DFT results

| formula | space group | case | theory | remark | E_form [eV] |
|---|---|---|---|---|---|
| tetragonal ZrV2Ga4 | I4/mmm | neutral point defect Vac_{Ga}, Ga-rich | r²SCAN | - | 2.24 |
| β-W-type Nb3In | - | neutral point defect V_{Nb}, Nb-rich | r²SCAN | Another defect let the crystal relax to a form that is 4 meV per atom lower, so the crystal may be unstable, though in a metal so small a gain may come from the sampling of k-points | 1.88 |
| rhombohedral Li2Ta4O11 | R-3c | neutral point defect V_{Li}, Li-rich | r²SCAN | - | 5.17 |
| tetragonal LaYCu2O2Te2 | P4mm | neutral point defect V_{Cu}, Cu-rich | r²SCAN | - | -0.18 |
| triclinic CaGd4O7 | P-1 | neutral point defect V_{O}, Wyckoff position 2i (0.44, 0.02, 0.72), O-rich limit | r²SCAN | - | 6.53 |
| PmTh2Pd | Cmcm | neutral Th vacancy, Th-rich | r²SCAN | - | 2.30 |
| orthorhombic Ba4BiSbO8 | Cmmm | neutral point defect V_{Sb}, Sb-rich | r²SCAN | Another defect let the crystal relax to a form that is 3 meV per atom lower, so the crystal is unstable at 0 K, and these numbers are for the undistorted form | 6.32 |
| tetragonal LaCuOSe (lanthanum copper oxyselenide) | P4/nmm | neutral point defect V_{O}, O-rich | r²SCAN | - | 6.60 |
| L12 Cu3Al | Pm-3m | neutral Al vacancy, Al-rich | r²SCAN | - | 1.78 |
| KNaGdTaO5 | P4/nmm | neutral O vacancy, site 8j at 0.02 0.02 0.67, O-rich | r²SCAN | - | 6.27 |
| BaAg2GeS4 | I-42m | neutral S vacancy, S-rich | r²SCAN | - | 1.90 |
| hexagonal strontium nickelate | - | neutral point defect V_{Ni}, Ni-rich | r2SCAN+U | Another defect let the crystal relax to a form that is 13 meV per atom lower, so the crystal is unstable at 0 K, and these numbers are for the undistorted form | 4.18 |
| LiNbO2 | P63/mmc | neutral O vacancy, O-rich | r²SCAN | - | 6.02 |
| rhombohedral ordered Mg0.5Hg0.5Te | R3m | neutral point defect V_{Mg}, Mg-rich | r2SCAN+rVV10 | - | 3.59 |
| orthorhombic BaCu2P4 | Fddd | neutral point defect V_{P}, P-rich | r²SCAN | - | 1.37 |
| hexagonal cadmium(II) selenide | - | neutral point defect V_{Cd}, Cd-rich | r2SCAN+rVV10 | - | 3.78 |
| monoclinic C17H15CdNO6 | C2/c | neutral point defect V_{O}, 8f site at (0.03, 0.35, 0.58), O-rich conditions | r2SCAN+rVV10 | - | 1.80 |
| RhSb | Pnma | neutral Rh vacancy, Rh-rich | r²SCAN | - | 1.12 |
| LaNbO3(TeO3) | P-1 | neutral Nb vacancy, site 2i at 0.32 0.04 0.8, Nb-rich | r²SCAN | - | 12.90 |
| CaCrSi4O10 | P4/ncc | neutral Ca vacancy, Ca-rich | r2SCAN+U | - | 7.85 |
| trigonal Ba5Pt2O9 | P321 | neutral point defect V_{Pt}, Wyckoff position 2d (1/3, 2/3, 0.9), Pt-rich conditions | r²SCAN | - | 4.23 |
| monoclinic Sr2InTaO6 | C2/m | neutral point defect V_{Ta}, Ta-rich | r²SCAN | - | 17.09 |
| Zr9S2 | I41/amd | neutral S vacancy, S-rich | r²SCAN | - | 4.91 |
| monoclinic Cs2SnSe2S | C2/m | neutral point defect V_{S}, S-rich | r2SCAN+rVV10 | - | 1.92 |
| hexagonal YPdIn | P-62m | neutral point defect V_{In}, In-rich | r²SCAN | ends as Pd on In's site beside a vacancy of Pd | 1.93 |
| orthorhombic Ta2Pt3S8 | Pbam | neutral point defect V_{Pt}, 2a site (0, 0, 0), Pt-rich conditions | r²SCAN | - | 2.85 |
| hexagonal Ir6Sn5B2 | P-62m | neutral point defect V_{Sn}, Wyckoff site 3g, x = 0.6, y = 0, z = 0.5, tin-rich environment | r²SCAN | - | 1.13 |
| Ti3GeC2 MAX phase | - | neutral point defect V_{Ge}, Ge-rich | r²SCAN | - | 1.91 |
| rhombohedral La3YO6 | R-3 | neutral point defect V_{Y}, 3a site (0, 0, 0), Y-rich conditions | r²SCAN | - | 13.00 |
| cubic YSc3O6 | Ia-3 | neutral point defect V_{Y}, Y-rich | r²SCAN | - | 13.96 |
| CaAuIn | Pnma | neutral Au vacancy, Au-rich | r²SCAN | - | 1.75 |
| cubic ordered Mg0.75Zn0.25Te | P-43m | neutral point defect V_{Zn}, Zn-rich | r2SCAN+rVV10 | - | 3.35 |